Computed values

Q: What does hybrid DFT (HSE06) give for holes in monoclinic O5TaV in P21/c, monoclinic?
A: The (S²σ/τ)_max at T = 600 K is 19 ×10¹⁰ W/(m K² s) and the (S²σ/τ)_max at T = 900 K is 21 ×10¹⁰ W/(m K² s).

Q: What does HSE06 + SOC give for holes in tetragonal Ba5Hf4S13 in I4/mmm, tetragonal?
A: The (S²σ/τ)_max at T = 300 K is 16 ×10¹⁰ W/(m K² s), the (S²σ/τ)_max at T = 600 K is 28 ×10¹⁰ W/(m K² s) and the (S²σ/τ)_max at T = 900 K is 39 ×10¹⁰ W/(m K² s).

Q: What does r2SCAN + SOC give for n-type carriers in trigonal ordered W0.75Mo0.25Te1.5Se0.5 in P3m1, trigonal (remark: The undoped crystal's own electrons and holes change the coefficient by 10 μV/K or more up to 10¹⁸ per cm³ at 300 K, up to 10¹⁹ at 600 K and up to 10²⁰ at 900 K, and the second set's often at heavier doping and lower temperature too. Those values hang on the gap, and on giving electrons and holes the same relaxation time. r2SCAN usually makes a gap too narrow. HSE06 gives these bands a gap of 0.30 eV)?
A: The (S²σ/τ)_max at T = 300 K is 3.9 ×10¹⁰ W/(m K² s), the (S²σ/τ)_max at T = 600 K is 6.4 ×10¹⁰ W/(m K² s) and the (S²σ/τ)_max at T = 900 K is 8.8 ×10¹⁰ W/(m K² s).

Task: estimate the r2SCAN + SOC result for holes in quartz-type BO4P.
Answer: (S²σ/τ)_max at T = 600 K 28 ×10¹⁰ W/(m K² s) and (S²σ/τ)_max at T = 900 K 29 ×10¹⁰ W/(m K² s)

Task: estimate the HSE06 + SOC result for n-type carriers in monoclinic NaO2Y in C2/c, monoclinic.
Answer: (S²σ/τ)_max at T = 300 K 11 ×10¹⁰ W/(m K² s), (S²σ/τ)_max at T = 600 K 36 ×10¹⁰ W/(m K² s) and (S²σ/τ)_max at T = 900 K 63 ×10¹⁰ W/(m K² s)

Q: What does r2SCAN + SOC give for holes in monoclinic Cd4S6Si in Cc, monoclinic?
A: The (S²σ/τ)_max at T = 300 K is 11 ×10¹⁰ W/(m K² s).

Q: What does r2SCAN + SOC give for holes in CuAlBr4 in P-42c (remark: The holes are so heavy that they may hop rather than move in bands, which the calculation assumes)?
A: The (S²σ/τ)_max at T = 300 K is 5.5 ×10¹⁰ W/(m K² s).

Task: estimate the r2SCAN + SOC result for holes in orthorhombic HfO8S2 in Pnma, orthorhombic (remark: The holes are so heavy that they may hop rather than move in bands, which the calculation assumes).
Answer: (S²σ/τ)_max at T = 900 K 11 ×10¹⁰ W/(m K² s)

Q: What does r2SCAN + SOC give for electrons in Bi3InS6 in R3m (remark: The undoped crystal's own electrons and holes change the coefficient by 10 μV/K or more up to 10¹⁹ per cm³ at 900 K, and the second set's often at heavier doping and lower temperature too. Those values hang on the gap, and on giving electrons and holes the same relaxation time. r2SCAN usually makes a gap too narrow. HSE06 gives these bands a gap of 0.81 eV)?
A: The peak thermoelectric power factor per relaxation time at 900 K for a thermopower magnitude of 100 μV/K or more is 8.6 ×10¹⁰ W/(m K² s).

Task: estimate the HSE06 + SOC result for holes in trigonal ordered Cd0.2Zn0.8S in P3m1, trigonal.
Answer: (S²σ/τ)_max at T = 300 K 3.2 ×10¹⁰ W/(m K² s), (S²σ/τ)_max at T = 600 K 7.2 ×10¹⁰ W/(m K² s) and (S²σ/τ)_max at T = 900 K 16 ×10¹⁰ W/(m K² s)

Q: What does r2SCAN + SOC give for holes in trigonal BaBi2Sr2 in P-3m1, trigonal (remark: The undoped crystal's own electrons and holes change the coefficient by 10 μV/K or more up to 10¹⁸ per cm³ at 900 K, and the second set's often at heavier doping and lower temperature too. Those values hang on the gap, and on giving electrons and holes the same relaxation time. r2SCAN usually makes a gap too narrow. HSE06 gives these bands a gap of 1.01 eV)?
A: The (S²σ/τ)_max at T = 300 K is 7.6 ×10¹⁰ W/(m K² s).

Task: estimate the HSE06 + SOC result for n-type carriers in orthorhombic CsHO in Pnma, orthorhombic.
Answer: (S²σ/τ)_max at T = 300 K 6.1 ×10¹⁰ W/(m K² s), (S²σ/τ)_max at T = 600 K 19 ×10¹⁰ W/(m K² s) and (S²σ/τ)_max at T = 900 K 34 ×10¹⁰ W/(m K² s)